LAK on r2SCAN geometries predicts that a Zn atom (bonded to 4 O at 1.88 to 2.03 Å) in In-Zn-O in the amorphous phase (In:Zn at. ratio 1:5) (defect-free quenched configuration #3) (remark: such values missed their lab check; a learned potential made the glass) has a ⁶⁷Zn quadrupole coupling constant (C_Q) of 34.4 MHz. DFT (r2SCAN) predicts that a Zn atom (bonded to 4 O; 3.83 Å from the defect) at an O vacancy (charge +2; the missing O was bonded to 2 In and 2 Zn; nearest metals In at 2.4 Å, In at 2.5 Å, Zn at 2.5 Å, Zn at 2.9 Å and Zn at 2.9 Å) in amorphous In-Zn oxide (In:Zn = 1:3) (remark: such values missed their lab check; a learned potential made the glass) has a ⁶⁷Zn quadrupole coupling constant (C_Q) of 18.6 MHz and a quadrupolar asymmetry of 0.24. HSE06 on r2SCAN geometries predicts that a Zn atom (with a share of the trapped electrons; neighbours O at 1.97, 2.01 and 2.16 Å; nearest metal In at 2.71 Å; 1.57 Å from the defect) at an O vacancy (charge 0; the missing O was bonded to 3 In and 1 Zn; nearest metals Zn at 1.6 Å, In at 2.1 Å, In at 2.3 Å, In at 2.8 Å and In at 2.9 Å) in amorphous oxide with a metal composition of In:Ga:Zn = 5:1:6 (remark: such values missed their lab check; a learned potential made the glass) has a ⁶⁷Zn quadrupole coupling constant (C_Q) of 20.1 MHz and a quadrupolar asymmetry of 0.71. HSE06 on r2SCAN geometries predicts that a Zn atom (bonded to 4 O; 2.85 Å from the defect) at an O vacancy holding one H (charge +1; as H on metal; the missing O was bonded to 2 In and 2 Zn; nearest metals Zn at 1.9 Å, In at 2.0 Å, Zn at 2.3 Å, In at 2.4 Å and Zn at 3.3 Å) in In-Zn-O in the amorphous phase (In:Zn at. ratio 1:2) (remark: such values missed their lab check; a learned potential made the glass) has a ⁶⁷Zn quadrupole coupling constant (C_Q) of 29.9 MHz. DFT (r2SCAN) gives a Zn atom (bonded to 4 O; 3.99 Å from the defect) at an O vacancy (charge 0; the missing O was bonded to 2 In and 1 Zn; nearest metals In at 1.5 Å, In at 1.9 Å, Zn at 2.1 Å, Zn at 3.6 Å and In at 3.6 Å) in In-Zn-O in the amorphous phase (In:Zn at. ratio 2:1) (remark: such values missed their lab check; a learned potential made the glass; includes a lasting rearrangement of the glass) a ⁶⁷Zn quadrupole coupling constant (C_Q) of 32.7 MHz and a quadrupolar asymmetry of 0.27. LAK on r2SCAN geometries gives a Zn atom (bonded to 4 O at 1.86 to 2.05 Å) in Ga-Zn-O in the amorphous phase (Ga:Zn at. ratio 1:2) (defect-free quenched configuration #5) (remark: such values missed their lab check; a learned potential made the glass; the sign means little, as η is near 1) a ⁶⁷Zn quadrupole coupling constant (C_Q) of 21.5 MHz. LAK on r2SCAN geometries predicts that a Zn atom (bonded to 4 O; 3.39 Å from the defect) at interstitial H (charge -1; as H on metal; nearest metals Zn at 1.7 Å, In at 1.9 Å, Zn at 2.9 Å, Zn at 3.4 Å and Ga at 3.5 Å) in amorphous In-Ga-Zn oxide (In:Ga:Zn = 2:1:3) (remark: such values missed their lab check; a learned potential made the glass; usually not the lowest form at this charge; includes a lasting rearrangement of the glass; the sign means little, as η is near 1) has a ⁶⁷Zn quadrupole coupling constant (C_Q) of -24.5 MHz. LAK on r2SCAN geometries predicts that a Zn atom (bonded to 4 O at 1.91 to 2.09 Å) (the lower in coupling of 2 such) in Ga-Zn-O in the amorphous phase (Ga:Zn at. ratio 2:1) (defect-free quenched configuration #3) (remark: such values missed their lab check; a learned potential made the glass) has a ⁶⁷Zn quadrupole coupling constant (C_Q) of -25.0 MHz. LAK on r2SCAN geometries predicts that a Zn atom (bonded to 4 O at 1.93 to 2.02 Å) (the higher in coupling of 2 such) in amorphous oxide with a metal composition of In:Ga:Zn = 1:3:6 (defect-free quenched configuration #5) (remark: such values missed their lab check; a learned potential made the glass) has a ⁶⁷Zn quadrupole coupling constant (C_Q) of 26.9 MHz. HSE06 on r2SCAN geometries predicts that a Zn atom (bonded to 3 O; to 4 O without the defect; 2.73 Å from the defect) at interstitial H (charge -1; as a hydroxyl; nearest metals Zn at 2.2 Å, Zn at 2.3 Å, Zn at 2.3 Å, Zn at 2.4 Å and Zn at 2.5 Å) in Ga-Zn-O in the amorphous phase (Ga:Zn at. ratio 1:5) (remark: such values missed their lab check; a learned potential made the glass; it may ionize in a larger cell; metals trap two of the electrons, and in HSE06 such forms are almost never as stable as charge +1) has a ⁶⁷Zn quadrupole coupling constant (C_Q) of 22.6 MHz. HSE06 on r2SCAN geometries gives a Zn atom (bonded to 4 O; 3.28 Å from the defect) at an O vacancy holding one H (charge +1; as H on metal; the missing O was bonded to 2 Ga and 1 Zn; nearest metals Ga at 1.6 Å, Ga at 2.0 Å, Zn at 2.5 Å, Zn at 3.1 Å and Zn at 3.3 Å) in Ga-Zn-O in the amorphous phase (Ga:Zn at. ratio 1:1) (remark: such values missed their lab check; a learned potential made the glass) a ⁶⁷Zn quadrupole coupling constant (C_Q) of -18.8 MHz. DFT (r2SCAN) predicts that a Zn atom (bonded to 4 O; 3.46 Å from the defect) at an O vacancy with one H 3.9 Å away (charge -1; as H on metal; the missing O was bonded to 2 Ga and 1 Zn; the metals nearest to the vacant site are Zn at 1.2 Å, Ga at 1.8 Å, Ga at 2.2 Å, Zn at 3.1 Å and Zn at 3.6 Å) in amorphous oxide with a metal composition of In:Ga:Zn = 1:3:2 (remark: such values missed their lab check; a learned potential made the glass; metals trap two of the electrons, and in HSE06 such forms are almost never as stable as charge +1; includes a lasting rearrangement of the glass) has a ⁶⁷Zn quadrupole coupling constant (C_Q) of -19.3 MHz and a quadrupolar asymmetry of 0.73.